DFT results

[PET-MAD-S 1.6+D3(BJ) (machine-learned potential)] Mg3O5Zn2 (space group I4/mmm, no. 139), strained +5.4% in shear between [001] and [100]: average κL at 300 K = 13.28 W m-1 K-1, basal-plane (⊥ c) lattice thermal conductivity at T = 300 K = 15.23 W m-1 K-1, mean κ_lat of the monoisotopic crystal at T = 300 K = 13.63 W m-1 K-1